Computed values

CaVO2H in P4/mmm; BLYP (remark: not the ground state; doubtful); energy of formation: -2.17 eV per atom
GaAl3BSb5 in R3m, no. 160; HSE06; energy of formation: -0.04 eV per atom
B7N2P4As in R3m; r2SCAN; energy of formation: -0.21 eV per atom
Ta2NbSiC4 in P3m1, no. 156; OFR2; energy of formation: -0.04 eV per atom
MgPt6Si in P4/mmm, no. 123; OFR2; energy of formation: -0.48 eV per atom
Na2TiCrTe4 in P2/m, no. 10; HSE06; energy of formation: -0.89 eV per atom
InGa2AlP4 in R3m, no. 160; r²SCAN+D3(BJ)-ATM (remark: doubtful: it includes the strain energy of another functional's geometry); energy of formation: -0.51 eV per atom
HfTi5N6 in P-6m2, no. 187; PET-MAD-S 1.6 (machine-learned potential); energy of formation: -1.89 eV per atom
Nb2MoZn in P4/mmm; optB88-vdW; energy of formation: -0.06 eV per atom
V6CN2 in P-31m, no. 162; r2SCAN; energy of formation: -0.94 eV per atom
HfNbMoN3 in P312, no. 149; HSE06; energy of formation: -1.00 eV per atom
Ca2RhCuGa in Imm2, no. 44; PBEsol; energy of formation: -0.45 eV per atom